We ran DFT (LDA) on monoclinic Sc3InO6 (Cm) (remark: doubtful: it includes the strain energy of another functional's geometry) and found that its energy of formation is -3.33 eV per atom.